First-principles data

1. In2AlAs3 [P3m1]: HSE03 calculated smallest direct gap 0.898 eV
2. hexagonal ordered Ru₂Ge₀.₅Si₀.₅ [P6̄m2]: PET-OMat-S (machine-learned potential) elastic constant C11 185.6 GPa, elastic constant C12 336.0 GPa, elastic constant C13 184.1 GPa, elastic constant C33 317.8 GPa, elastic constant C44 23.89 GPa
3. trigonal Ge₂SbGaTe₅ [P3m1], (0001) in-plane biaxial strain of +3%: GGA-PBE calculated band gap 0.00 eV
4. GeSi7 [Cm]: GGA-PBEsol shortest distance from Si to its first shell of neighbours 2.344 Å, longest distance from Si to its first shell of neighbours 2.398 Å
5. SnSeO5 [Pnma], on the lattice of SnSO5: HSE calculated band gap 1.63 eV
6. monoclinic HfZr₂SiO₈ [C2/m], under uniaxial strain of -1% in the [100] direction: PET-OMat-S+D3(BJ) (machine-learned potential) volume 11.4 Å³ per atom
7. monoclinic ZrGe₂SiO₈ [C2]: GGA-PBE electron effective mass 0.70 electron masses
8. PbGeO2 [P4/nmm]: vdW-DF-cx (remark: doubtful: it includes the strain energy of another functional's geometry) formation energy -1.19 eV per atom